First-principles data

| Compound | Case | Functional | Remark | EA [eV] |
|---|---|---|---|---|
| HfSe₂ | atomically thin sheet | r2SCAN meta-GGA | - | 4.91 |
| Sc₆SSe₄Te₄ | atomically thin sheet | LAK | doubtful | 4.82 |
| InBi₂SbTe₆ | atomically thin sheet, biaxial in-plane strain ε = +2% | rSCAN | doubtful | 4.68 |
| MoS₂ | atomically thin sheet | rev-vdW-DF2 | - | 4.38 |
| Ga₄TeSeS₂ | atomically thin sheet, biaxial in-plane strain ε = +2% | r²SCAN+D3(BJ) | doubtful | 4.24 |
| NaLuAsCl | atomically thin sheet | PBE0@PBE | doubtful | 3.76 |
| PbO | atomically thin sheet, uniaxial strain ε_yy = +6%, y in-plane and ⊥ shortest lattice vector | DFT-LDA | - | 2.32 |
| Mo₂W₂S₅Se₃ | atomically thin sheet, uniaxial strain ε_yy = +2.4%, y in-plane and ⊥ shortest lattice vector | MS2 | doubtful | 3.99 |
| BiSbTe₃ | atomically thin sheet | PBE+D4 | - | 4.25 |
| TiSnO₃ | atomically thin sheet, lattice fixed to that of SnHfO₃ | WC | - | 3.36 |
| HfTe₂I₂ | atomically thin sheet | GGA-PBEsol | - | 4.22 |
| NiBr₂ | atomically thin sheet | r2SCAN meta-GGA | - | 4.81 |
| Pb2SSe | sheet, -1.5% biaxial strain in its plane | WC | doubtful | 3.06 |
| Al2SeS | sheet, +0.75% biaxial strain in its plane | PBE+D3 | - | 3.98 |
| CrI3 | sheet | PW91 | - | 4.56 |
| BN | atomically thin sheet | HSE06@PBE | - | 0.98 |
| In₂SbAsSe₃Te₃ | atomically thin sheet, lattice fixed to that of Ga₂SbAsSe₃Te₃ | DFT-LDA | doubtful | 4.90 |
| GaIn₃Se₃S | atomically thin sheet, biaxial in-plane strain ε = -0.75% | GGA-PBEsol | - | 4.29 |
| Bi₂SbAsSe₃Te₃ | atomically thin sheet | r²SCAN+SOC | doubtful | 5.14 |
| InGaS2 | sheet | r2SCAN meta-GGA | doubtful | 4.31 |
| WSeTe | atomically thin sheet, biaxial in-plane strain ε = -2.4% | GGA-PBE | - | 3.37 |
| SiP | atomically thin sheet, biaxial in-plane strain ε = +1% | GGA-PBEsol | - | 4.05 |
| SnSSe | atomically thin sheet, biaxial in-plane strain ε = +1.5% | r²SCAN+D3(BJ) | doubtful | 5.12 |
| Bi₃SbTe₆ | atomically thin sheet | GGA-PBEsol | - | 4.42 |
| NbBiSn₂O₆ | atomically thin sheet | r2SCAN meta-GGA | - | 2.77 |
| Bi₃Sb₃Se₂STe₆ | atomically thin sheet, uniaxial strain of +4.5% in the sheet plane, transverse to the shortest primitive vector, no Poisson relaxation | GGA-PBE | doubtful | 5.16 |
| BiSbSe₂Te | atomically thin sheet | DFT-LDA | - | 4.83 |
| AlCl₃ | atomically thin sheet, biaxial in-plane strain ε = -2% | HSE06@PBE | - | 1.69 |
| Sb₂SSeTe | atomically thin sheet, biaxial in-plane strain ε = +1.5% | DFT-LDA | doubtful | 4.49 |
| Ga3Te2Se | sheet | DFT-LDA | doubtful | 3.77 |
| Sb₂Te₃ | atomically thin sheet | PBE+D3(BJ) | - | 4.00 |
| SbI3 | sheet, +0.8% biaxial strain in its plane | r2SCAN meta-GGA | - | 3.98 |